DFT results

According to PBE+D3(BJ), Mo3S7SeV (Cm, #8) (+1.12% shear strain between [001] and [010]) (remark: doubtful) has an average DOS within approximately ±0.4 eV of the Fermi level of 0.257 states/eV per atom.